First-principles data

Ba2Au3 (R-3m) was studied in r²SCAN, where its cell volume per atom equals 32 Å3/atom.
Within PBEsol, Mg2Cd2S3Se (P4/mmm) is found to have a cell volume per atom of 19 Å3/atom.
cubic ordered MgSe0.75S0.25 (No. 215) was studied in HSE06, where its cell volume per atom equals 25 Å3/atom.
Ba2SrFe2PbO9 (P-3m1) was studied in SevenNet-l3i5 (machine-learned potential), where its cell volume per atom equals 14 Å3/atom.